First-principles data

## tetragonal FePt(101) on top of monoclinic ZnSiO₃(100)
r2SCAN+rVV10 results
closest atomic contact across the interface: 2.01 Å
interface dipole Δ: 1.04 eV

## cubic YPd₃(110) on top of c-BN(110)
r2SCAN+rVV10 results
closest atomic contact across the interface: 2.11 Å
interface dipole Δ: -0.44 eV

## hexagonal Zr(10-11) on top of monoclinic Y₂SiO₅(11-1)
r2SCAN+rVV10 results
closest atomic contact across the interface: 2.02 Å
interface dipole Δ: 2.09 eV

## rock-salt NdTe(100) on top of cubic GaSb(110)
r2SCAN+rVV10 results
closest atomic contact across the interface: 2.84 Å
interface dipole Δ: -1.60 eV

## I4/mcm Mo2B(211) on F-43m CuI(110)
r2SCAN+rVV10 results
closest atomic contact across the interface: 2.04 Å
interface dipole Δ: 0.58 eV

## Pm-3m RuAl(110) on I41/amd ZrSiO4(100)
r2SCAN+rVV10 results
closest atomic contact across the interface: 1.85 Å
interface dipole Δ: 0.36 eV

## hexagonal Pd₂Ge(10-10) on top of rhombohedral SrZrN₂(10-14)
r2SCAN+rVV10 results
closest atomic contact across the interface: 1.96 Å
interface dipole Δ: 2.40 eV

## trigonal PtSe₂(0001) on top of monoclinic ZrO₂(110)
r2SCAN+rVV10 results
closest atomic contact across the interface: 2.85 Å
interface dipole Δ: -0.10 eV